Computed values

Formula & Symmetry & Case & Method & Remark & Surface energy [J/m²] \\
\hline
Mg5Zn4 & I4/mmm & (100) slab, thickness t = 8.7 Å & DFT (LDA) & doubtful: it includes the strain energy of another functional's geometry & 0.79 \\
ZrTa2Al4 & I4/mmm & (101) slab, thickness t = 4.2 Å & DFT (LDA) & doubtful: it includes the strain energy of another functional's geometry & 2.08 \\
RhPt2 & I41/amd & (101) surface, 7.6 Å film & DFT-r2SCAN & - & 2.33 \\
Ag2In2Sn & P4/mbm & (101) slab, thickness t = 7.6 Å & DFT-HSE06 & doubtful: it includes the strain energy of another functional's geometry & 0.42 \\
Mg5HfAg4 & P4/mmm & (110) slab, thickness t = 8.9 Å & DFT-r2SCAN & - & 1.07 \\
CuAsO4 & I41md & (110) slab, thickness t = 9.0 Å & PBEsol+U & doubtful: it includes the strain energy of another functional's geometry & 0.37 \\
LaRhP & I41md & (110) slab, thickness t = 5.8 Å & DFT-r2SCAN & - & 1.18 \\
MgNi2H3 & Cmce & (110) slab, thickness t = 6.0 Å & r²SCAN+rVV10 & doubtful: it includes the strain energy of another functional's geometry & 1.35 \\
Zr2TiSi2 & P4/mbm & (100) surface, 10.2 Å film & PET-OMAD-S (machine-learned potential) & - & 2.35 \\
Cu2ZnAl2 & Pmmn & (100) slab, thickness t = 4.1 Å & DFT-r2SCAN & - & 1.33 \\
RbCaCO3F & P-6m2 & (11-20) slab, thickness t = 12.8 Å & HSE12 & doubtful: it includes the strain energy of another functional's geometry & 0.42 \\
HfCoSi & Pnma & (001) slab, thickness t = 7.0 Å & r²SCAN+rVV10+SOC & doubtful: it includes the strain energy of another functional's geometry & 3.12 \\
Sn3Sb2As & I4/mmm & (110) slab, thickness t = 12.0 Å & PET-OMAD-S (machine-learned potential) & - & 0.24 \\
MgLaSn & P4/nmm & (100) slab, thickness t = 18.4 Å & optB88-vdW & - & 1.08 \\
AgCuIn2Bi2 & F222 & (110) slab, thickness t = 9.7 Å & HSEsol & doubtful: it includes the strain energy of another functional's geometry & 0.51 \\
CrPdAs & P-62m & (10-10) slab, thickness t = 22.4 Å & DFT-r2SCAN & - & 1.02 \\